Computed values

1. trigonal K4Zr5O12 in P-3m1, no. 164: DD-RSH-CAM with spin-orbit coupling calculated band gap 5.94 eV
2. orthorhombic Mo2B in Cmcm, no. 63: r2SCAN E_f -0.33 eV per atom [measured: Mo2B (tetragonal, I4/mcm): formation enthalpy -106.8 kJ/mol]
3. Y3Ga4 in Immm: r2SCAN E_f -0.77 eV per atom
4. wurtzite-derived Zn3MoN4: an optimally tuned hybrid with spin-orbit coupling calculated band gap 3.34 eV
5. orthorhombic TaGa2(010) surface in Cmcm, no. 63: r2SCAN specific surface energy 1.62 J m⁻²
6. monoclinic NiAsS3 in C2/m, no. 12: r2SCAN+rVV10 largest site-resolved magnetic moment 1.38 μ_B, Js 0.00 T, FM stabilisation energy against the most favourable competing order -34 meV per magnetic atom
7. rhombohedral Ti8C4N in R-3m, no. 166: RPBE (remark: −3.10 eV on another face) DFT-RPBE adsorption energy E_ads of O -3.405 eV
8. orthorhombic Pr3Cu4Sn4(121) surface in Immm, no. 71, slab: large: r2SCAN meta-GGA (r2SCAN) adsorption energy for *H -0.578 eV